Computed values

| Crystal | Space group | Theory | Result |
|---|---|---|---|
| Ti3WC4 | I4/mmm, tetragonal | r²SCAN | g(EF) 0.27 per eV per atom |
| Sc6Ru5Ga | Immm, orthorhombic | r²SCAN | average QTAIM atomic volume of Sc 10.2 Å3; average QTAIM atomic volume of Ru 23.3 Å3; average QTAIM atomic volume of Ga 21.4 Å3 |
| CuAg8 | I4/mmm, tetragonal | r²SCAN | Bader partial charge averaged over Cu sites 0.12 e; Bader partial charge averaged over Ag sites -0.02 e |
| Na3PuTi2Te6 | C2/m | r2SCAN+rVV10 | average QTAIM atomic volume of Na 10.0 Å3; average QTAIM atomic volume of Pu 22.8 Å3; average QTAIM atomic volume of Ti 12.3 Å3; average QTAIM atomic volume of Te 44.3 Å3 |
| Sc6RuIr5 | Cmmm, orthorhombic | r²SCAN | plasma frequency ωp 4.71 eV; vF,rms 8.20 ×10⁵ m/s; ρλ 19.0 ×10⁻¹⁶ Ω m²; lowest Drude plasma frequency 4.67 eV; largest principal plasma frequency 4.75 eV; ρ0λ along the best axis 18.4 ×10⁻¹⁶ Ω m² |
| C10H8N4I4 | P-1, triclinic | r2SCAN+rVV10 | E above hull 314 meV per atom; E_coh 4.57 eV/atom; volumetric mass density 2.98 g/cm3; energy of formation including the spin-orbit interaction 0.078 eV/atom |
| Ta3Mo2Pt | P4/mmm, tetragonal | r²SCAN | average QTAIM atomic volume of Ta 14.8 Å3; average QTAIM atomic volume of Mo 17.4 Å3; average QTAIM atomic volume of Pt 20.9 Å3 |
| TlPu3Br8 | R-3m | r2SCAN+U | plasma frequency ωp 0.42 eV; vF,rms 0.64 ×10⁵ m/s; ρλ 227 ×10⁻¹⁶ Ω m²; lowest Drude plasma frequency 0.02 eV; largest principal plasma frequency 0.52 eV; ρ0λ along the best axis 151 ×10⁻¹⁶ Ω m² |